formula	symmetry	functional	average volume per atom [Å^3/atom]
GaAu2Y3	P4/mmm	r2SCAN	23.0
W3V5	Cmmm	HSE06	14.1